First-principles data

Compound & Symmetry & Method & Result \\
\hline
BiRuF$_6$ & #148 & r2SCAN & elastic tensor component C$_{11}$ 34.6 GPa; elastic tensor component C$_{12}$ 4.5 GPa; elastic tensor component C$_{13}$ 21.9 GPa; elastic tensor component C$_{33}$ 53.4 GPa; elastic tensor component C$_{44}$ 31.1 GPa; elastic tensor component C$_{14}$ -14.6 GPa \\
LaPdTe & #187 & r²SCAN+rVV10 & elastic tensor component C$_{11}$ 160 GPa; elastic tensor component C$_{12}$ 92.8 GPa; elastic tensor component C$_{13}$ 54.8 GPa; elastic tensor component C$_{33}$ 100 GPa; elastic tensor component C$_{44}$ 45.5 GPa \\
C$_{16}$H$_{30}$N$_2$O$_4$ & #5 & r²SCAN+rVV10 & elastic tensor component C$_{44}$ 4.7 GPa; elastic tensor component C$_{55}$ 5.1 GPa; elastic tensor component C$_{66}$ 10.4 GPa; elastic tensor component C$_{15}$ -0.3 GPa; elastic tensor component C$_{25}$ -0.7 GPa; elastic tensor component C$_{35}$ -3.4 GPa \\
Pr2ThS5 & Pnma & r2SCAN & elastic tensor component C$_{11}$ 106 GPa; elastic tensor component C$_{12}$ 52.7 GPa; elastic tensor component C$_{13}$ 46.8 GPa; elastic tensor component C$_{22}$ 149 GPa; elastic tensor component C$_{23}$ 51.8 GPa; elastic tensor component C$_{33}$ 126 GPa \\